Simulation summary

hexagonal ZrRh$_6$Ge$_4$ (zirconium rhodium germanide) in P$\bar{6}$m2, #187, substitutional tin on the germanium site (6-fold site), x_Sn = 25% | r²SCAN | density of states within about 0.4 eV of the Fermi level 0.443 states/eV per atom
MgPt2Si2 in C2/m, neutral C interstitial, 30-atom cell | WC | density of states within about 0.4 eV of the Fermi level 0.270 states/eV per atom